DFT results

At the r2SCAN+rVV10 level, KNa5P2 in Immm shows an energy of formation of -0.39 eV/atom.
At the r2SCAN+rVV10 level, C24H16Cl4I2N4O4Ru2 in P-1 shows a distance to the next valence band of 0.00 eV.
According to r²SCAN, Y2Pt2In3 in C2/m has a resistivity times mean free path along worst axis of 17.7 ×10⁻¹⁶ Ω m².
According to r²SCAN, ScZr3Al8 in P3m1 has a mean Bader charge (Sc) of 1.37 e, a mean Bader charge (Zr) of 0.96 e and a mean Bader charge (Al) of -0.53 e.
According to r2SCAN+rVV10, NaCaPaS4 in Imma has a volume of 27.1 Å³/atom.
At the r2SCAN+rVV10 level, PaTa6Cl18 in R-3 shows a volume of 25.4 Å³/atom.
According to r2SCAN+rVV10, KPbAcO3 in P21/m has a distance to the next valence band of 0.00 eV.
According to r2SCAN+rVV10, CsCeCuS3 in Cmcm has an elastic constant (C11) of 86.9 GPa, an elastic constant (C12) of 20.7 GPa, an elastic constant (C13) of 13.8 GPa, an elastic constant (C22) of 44.8 GPa, an elastic constant (C23) of 18.8 GPa and an elastic constant (C33) of 112 GPa.
According to r²SCAN, Cs2UNb3O12 in R-3m has a calculated band gap with spin-orbit coupling of 0.00 eV.
At the r2SCAN+U level, orthorhombic CrVO4 in Cmcm shows a nearest neighbours (V–O) of 1.65 Å and a nearest neighbours (Cr–O) of 1.96 Å.
According to r²SCAN, UPtIn in P-62m has a states at the Fermi level of 0.71 per eV per atom.
At the r²SCAN level, Sc6ZnIn in P4/mmm shows a nearest neighbours (Sc–Sc) of 3.10 Å, a nearest neighbours (Sc–Zn) of 3.10 Å and a nearest neighbours (Sc–In) of 3.16 Å.